* Ta$_3$Zr$_3$CN$_2$ (space group P3m1): HSE06 hybrid DFT D(E) averaged from about 0.2 eV below to about 0.2 eV above E$_F$ 0.297 states/eV per atom
* B20 nickel monosilicide (space group P2$_1$3): DFT-LDA D(E) averaged from about 0.2 eV below to about 0.2 eV above E$_F$ 0.324 states/eV per atom
* Ti5Ru4Al (space group P4/mmm): vdW-DF D(E) averaged from about 0.2 eV below to about 0.2 eV above E$_F$ 0.513 states/eV per atom
* Mg2EuAs2 (space group P-3m1), -1% biaxial strain in the (0001) plane: r2SCAN meta-GGA D(E) averaged from about 0.2 eV below to about 0.2 eV above E$_F$ 0.756 states/eV per atom, spin polarization around the Fermi energy 99.91 %, max. atomic spin moment m$_s$ 6.909 μ_B, strain energy E$_s$ 1.976 meV per atom, half-trace of the in-plane stress tensor (compression negative) -1.313 GPa
* TaNb$_4$VC$_3$ (space group P3m1): AM05 (remark: doubtful: the k-mesh, or the interpolation on it, may be too coarse) D(E) averaged from about 0.2 eV below to about 0.2 eV above E$_F$ 0.432 states/eV per atom
* Ge5Si2C (space group Cmm2): HSEsol D(E) averaged from about 0.2 eV below to about 0.2 eV above E$_F$ 0.029 states/eV per atom
* TaIr (space group I4$_1$/amd): HISS D(E) averaged from about 0.2 eV below to about 0.2 eV above E$_F$ 0.338 states/eV per atom, ⟨v$_F$⟩ 6.205 10⁵ m/s, polycrystalline shear modulus in the Voigt-Reuss-Hill approximation 110.7 GPa, isotropic Young's modulus in the Voigt–Reuss–Hill (VRH) scheme 297.8 GPa, c$_{11}$ 436.3 GPa, c$_{12}$ 331.8 GPa
* Ti$_4$GaGe (space group P$\bar{6}$m2): HSE06 hybrid DFT (remark: doubtful: the k-mesh, or the interpolation on it, may be too coarse) D(E) averaged from about 0.2 eV below to about 0.2 eV above E$_F$ 0.571 states/eV per atom
* ScZn3 (space group Fm-3m): r2SCAN meta-GGA D(E) averaged from about 0.2 eV below to about 0.2 eV above E$_F$ 0.284 states/eV per atom, ⟨v$_F$⟩ 8.297 10⁵ m/s
* NbMo$_2$Cu (space group P4/mmm): DFT-LDA D(E) averaged from about 0.2 eV below to about 0.2 eV above E$_F$ 0.728 states/eV per atom, ⟨v$_F$⟩ 5.319 10⁵ m/s
* VRu$_2$Hg (space group Fm$\bar{3}$m), at 10 GPa: r2SCAN meta-GGA D(E) averaged from about 0.2 eV below to about 0.2 eV above E$_F$ 1.078 states/eV per atom, ⟨v$_F$⟩ 2.706 10⁵ m/s
* HfAu$_4$Zn$_3$ (space group P4/mmm): optB86b-vdW D(E) averaged from about 0.2 eV below to about 0.2 eV above E$_F$ 0.415 states/eV per atom